DFT results

According to DFT (PBEsol), an additional O atom in a-VN (begun with parallel moments, mean over cells) (remark: not checked against measurements; a most stable site has a host atom moved to another place, and a lower one may have been missed; the glass itself settled at a site, which makes this unsure; the magnetic state may change with the impurity at a site; a learned potential made the glass) has a zero-point correction to the solution energy at the most stable site (from triplet O2 gas) of 0.04 eV.